Simulation summary

Task: estimate the r2SCAN+rVV10 result for a shorted SrRuO3(001)/KNbO3(001)/SrRuO3(001) MFM stack (tetragonal P4mm ferroelectric, SrO electrode termination) (17 cation planes thick, ending in NbO2, cubic perovskite SrRuO3 strained to fit the film, abrupt single-domain model, at the interface that the polarization points away from) (remark: not checked against measurements).
Answer: areal density of contacts from the film's Nb to the electrode's O 6.3 per nm², shortest length of contacts from the film's Nb to the electrode's O 2.00 Å, mean length of contacts from the film's Nb to the electrode's O 2.00 Å, areal density of contacts from the film's O to the electrode's Sr 25.4 per nm², shortest length of contacts from the film's O to the electrode's Sr 2.84 Å and mean length of contacts from the film's O to the electrode's Sr 2.84 Å